{"formula": "CuAlTi₂", "sg": "P4mm", "xc": "PET-OMat-S (machine-learned potential)", "remark": "without LO-TO splitting", "highest zone-center phonon [cm-1]": 286}
{"formula": "Cu₂HgCa₃O₆", "sg": "P2/m", "xc": "SevenNet-0 (machine-learned potential)", "shear modulus (Hill average) [GPa]": 41.92, "Young's modulus (Hill average) [GPa]": 110.8}
{"formula": "AgCu₂Co", "sg": "P2/m", "xc": "PBE", "density of states within about 0.2 eV of the Fermi level [states/eV per atom]": 0.849, "mean Fermi velocity [10⁵ m/s]": 2.935, "spin polarisation near the Fermi level [%]": -63.79, "largest spin moment on one atom [μB]": 1.556}
{"formula": "tetragonal LiH₂N", "xc": "GLLB-SC", "hole mass (harmonic mean over directions) [m_e]": 6.318}